Computed values

crystal	symmetry	system	functional	remark	DOS within ~0.4 eV of E_F [states/eV per atom]
Ti2TaRu6Al3	P-3m1	neutral V_Ru center (next to 4 Al and 4 Ti), supercell size: 36 atoms	r2SCAN-L	-	0.598
Hf6C3N2O	P-1	neutral V_N center, supercell size: 36 atoms	DFT (r2SCAN)	-	0.239
La10Sn4O3	I4/mmm	neutral La_i center, supercell size: 34 atoms	TM	-	0.847
SrRh6Sn3As	P-6m2	neutral Sn vacancy, 33-atom cell	DFT (PBEsol)	-	0.580
CaPtCuGa2	I-4m2	neutral V_Cu center, supercell size: 25 atoms	hybrid DFT (HSE06)	-	0.376
ζ-Cu10Sn3	P63/m	-	vdW-DF2	-	0.230
Pd3Cu2In	C2/m	Cd_In center, substituted fraction x = 1/6	DFT (r2SCAN)	-	0.276
TaW2Mo5	I4/mmm	Zr_W center, substituted fraction x = 1/8	DFT (PBEsol)	-	0.484
Au4Ag3Cd2	C2/m	-	DFT (r2SCAN)	doubtful	0.245
Zr4PtCu	P4/mmm	neutral V_Cu center, supercell size: 24 atoms	DFT (PBEsol)	-	0.762
Co5Ga3Sn2	P21/m	neutral Sn_i center, supercell size: 40 atoms	DFT (r2SCAN)	doubtful: a missing or small moment may come from starting with too little spin, or none	0.882
Sc3ZrSb2	P-4m2	neutral Sb-on-Sc antisite (5-fold site), 24-atom cell	DFT (PBEsol)	-	0.883
V3Cr	P4/mmm	-	DFT (PBEsol)	-	1.343
Sc4AgZn2In	R-3m	-	r2SCAN+SOC	-	0.755
Y3Ru3Ga8	C2/m	-	hybrid DFT (HSE06)	-	0.384
TaNb12Sb3	Pmmm	-	hybrid DFT (HSE06)	doubtful: the average over energy may be far from the value at the Fermi level itself, and can even change the other way	0.537